Calculated properties

formula & symmetry & method & plasma frequency [eV] & rms Fermi velocity [×10⁵ m/s] & resistivity times mean free path [×10⁻¹⁶ Ω m²] & lowest plasma frequency [eV] & highest plasma frequency [eV] & resistivity times mean free path along best axis [×10⁻¹⁶ Ω m²] \\
\hline
tetragonal CaMgRhGe2 & I-4m2 & r2SCAN & 3.84 & 4.22 & 15.2 & 3.43 & 4.02 & 14.1 \\
orthorhombic CaMgNi & Pnma & r2SCAN & 4.01 & 5.41 & 17.4 & 3.83 & 4.17 & 15.8 \\
rhombohedral La2GeS & R-3m & r2SCAN+rVV10 & 1.49 & 3.27 & 80.4 & 1.19 & 1.61 & 67.8 \\
orthorhombic La2Zn3Sn & Fmmm & r2SCAN & 2.43 & 3.17 & 29.1 & 2.06 & 2.62 & 24.0 \\
monoclinic Mo4Rh2Ir3 & C2/m & r2SCAN & 4.95 & 4.33 & 9.55 & 4.26 & 5.35 & 8.20 \\
La3Ag4Zn2 & C2/m & r2SCAN & 3.82 & 4.35 & 16.5 & 3.15 & 4.23 & 13.9 \\
hexagonal Ba2Pd7In12 & P-6 & r2SCAN & 3.46 & 5.15 & 23.1 & 2.27 & 5.06 & 11.6 \\
hexagonal HfZn5 & P-62m & r2SCAN & 3.79 & 5.03 & 20.0 & 3.44 & 3.95 & 18.0 \\
tetragonal BaSr2In & P4mm & r2SCAN & 2.28 & 4.34 & 47.1 & 0.44 & 2.78 & 32.0 \\
TiVW2 & Immm & r2SCAN & 5.01 & 3.93 & 8.47 & 3.98 & 5.91 & 6.31 \\
AgZn5Al4 & C2/m & r2SCAN & 8.70 & 12.4 & 8.55 & 8.04 & 9.17 & 7.88 \\
LaZrNi2 & P4/mmm & r2SCAN & 4.92 & 4.40 & 9.69 & 3.88 & 5.36 & 8.38 \\
hexagonal ThRu3Si2 & P6/mmm & r2SCAN & 4.70 & 5.19 & 12.9 & 2.59 & 7.26 & 6.01 \\
monoclinic Sr3In4Al2 & Cm & r2SCAN & 2.56 & 5.29 & 42.5 & 2.00 & 3.05 & 32.3 \\
monoclinic MgMnAu6 & C2/m & r2SCAN & 5.83 & 8.51 & 13.1 & 5.27 & 6.44 & 10.8 \\
NbNiP & Pnma & r2SCAN & 2.18 & 3.91 & 42.2 & 2.04 & 2.29 & 38.5 \\
tetragonal Ca2Ni4ZnSb3 & P-4m2 & r2SCAN & 4.06 & 4.77 & 14.9 & 3.26 & 4.41 & 12.6 \\
tetragonal Sn3SbTe4 & I4/mmm & r2SCAN+rVV10 & 3.96 & 7.57 & 26.5 & 3.26 & 4.27 & 24.5 \\
tetragonal NiPdAs & P4/nmm & r2SCAN & 4.67 & 4.00 & 9.87 & 4.45 & 4.78 & 9.48 \\
triclinic Mg4Ga2Al & P-1 & r2SCAN & 5.77 & 8.52 & 13.6 & 4.65 & 6.50 & 11.2 \\
LaNi2Ir & R-3m & r2SCAN & 3.22 & 4.74 & 24.2 & 2.29 & 3.59 & 19.8 \\
rhombohedral La2Rh2Ir5 & R-3m & r2SCAN & 3.26 & 3.01 & 15.2 & 2.45 & 3.59 & 12.9 \\
tetragonal Ti4FeRu5 & P4/mmm & r2SCAN & 3.97 & 5.97 & 19.7 & 2.68 & 4.47 & 15.4 \\
tetragonal Hf5MnFe4 & P4/mmm & r2SCAN & 3.25 & 3.35 & 17.7 & 1.69 & 3.80 & 13.1 \\